Calculated properties

| Formula | Symmetry | Case | Functional | Remark | net μ_spin per cell [Bohr magnetons] | max. atomic spin moment m_s [Bohr magnetons] |
|---|---|---|---|---|---|---|
| Ca3SiO | Imma, orthorhombic | Hf_Ca (10-fold site), 1 out of 18 | r2SCAN+D3(BJ) | doubtful: the moment doesn't fit the electron count, so bands are partly filled on this k-mesh | 0.519 | 0.149 |
| NbTaO5 | C2, monoclinic | neutral V_Nb, 28 atoms per supercell | mTASK | - | 0.999 | 0.476 |
| CdPbO3 | R-3 | N substituting for O, 1 in 18 | optB88-vdW | - | 1.04 | 0.844 |
| LaNiO6At | P312 | neutral O interstitial, 27-atom cell | r2SCAN+rVV10 | doubtful: the cell isn't fully relaxed | 1.996 | 0.141 |
| orthorhombic barium silicide | Pnma, orthorhombic | Cu_Si (site 2 of 3), 1 out of 16 | GGA-PBEsol | doubtful | 0.120 | 0.007 |
| Tl2LaRbBr6 | R3, rhombohedral | Se_Br (2-fold site), with 8.33% selenium | r²SCAN | - | 1 | 0.430 |
| Al6C3N2 | R-3m, rhombohedral | W_Al (next to 1 N), 1 out of 24 | GGA-PBEsol | doubtful | 0.245 | 0.028 |
| CaZrSi2O7 | C2 | B substituting for Si, 1 in 6 | r²SCAN | - | 1 | 0.595 |